DFT results

When the reaction As-Se + HCl → As-Cl + H-Se of one molecule with one As-Se bond in As<sub>2</sub>Se<sub>3</sub> (amorphous) (at one 2.43 Å bond picked for a low transition state and for a low product, with the attacked As bonded to 3 Se, and the leaving Se to 2 As at an angle of 88° to the bond) is calculated with PBE0-D3(BJ) on r2SCAN+rVV10 geometries (remark: barely checked against measurements; a learned potential made the glass; probably about 0.2 eV too low, to judge by coupled cluster on molecules; the highest of 2 saddles; a higher saddle may lie on the way), the E<sub>TS</sub> (vs. free gas + empty glass) is 0.46 eV and the reaction barrier measured from the molecule's most stable state beside the bond is 0.59 eV.
When the reaction Se-Se + H2 → Se-H + H-Se of one molecule with one Se-Se bond in GeSe<sub>2</sub> (amorphous) (at one 2.34 Å bond picked as typical, with the attacked Se bonded to 1 Se and 1 Ge, and the leaving Se to 1 Se and 1 Ge at an angle of 102° to the bond) is calculated with r2SCAN on r2SCAN+rVV10 geometries (remark: barely checked against measurements; a learned potential made the glass; other bonds change too; probably about 0.2 eV too low, to judge by coupled cluster on molecules), the E<sub>TS</sub> (vs. free gas + empty glass) is 2.03 eV and the reaction barrier measured from the molecule's most stable state beside the bond is 1.83 eV.
We ran r2SCAN+rVV10 on the reaction Si-C + H2 → Si-H + H-C of one molecule with one Si-C bond in amorphous Si<sub>46</sub>N<sub>32</sub>C<sub>26</sub>H<sub>28</sub> (SiCN:H, [H] = 21 at.%) (lowest found in a search over such bonds) (remark: barely checked against measurements; the glass is a bond-switching model; this glass's gap and easiest reactions may be those of defects; probably about 0.2 eV too low, to judge by coupled cluster on molecules) and found that its E<sub>TS</sub> (vs. free gas + empty glass) is 1.37 eV.
We ran PBE0-D3(BJ) on r2SCAN+rVV10 geometries on the reaction Ge-Ge + CH3OH → Ge-OCH3 + H-Ge of one molecule with one Ge-Ge bond in GeSe (amorphous) (lowest found in a search over such bonds) (remark: barely checked against measurements; a learned potential made the glass; probably about 0.2 eV too low, to judge by coupled cluster on molecules; a higher saddle may lie on the way) and found that its E<sub>TS</sub> (vs. free gas + empty glass) is 1.17 eV.